Computed values

formula & space group & functional & lowest optical-branch frequency at the BZ center (negative for an imaginary mode) [1/cm] \\
\hline
TiSTe & P2/m & rVV10 & 75.61 \\
Ga$_{3}$AlAs$_{3}$Sb & R3m & SevenNet-0 (machine-learned potential) & 40.69 \\
Pd3AgTe & P21/m & PBEsol & 50.25 \\
MoPt2Si2Ge & Pmc21 & PBEsol & 61.42 \\
B$_{4}$P$_{2}$AsSb & R3m & PET-OMat-S (machine-learned potential) & 95.49 \\
Mg5Pd4Sn & P4/mmm & SevenNet-l3i5 (machine-learned potential) & 35.49 \\
HfNiSi (hafnium nickel silicide) & R-3m & MACE-MPA-0 (machine-learned potential) & 14.01 \\
Ca$_{3}$Hf$_{2}$TaN$_{6}$ (calcium hafnium tantalum nitride) & C2/m & PBEsol & 92.90 \\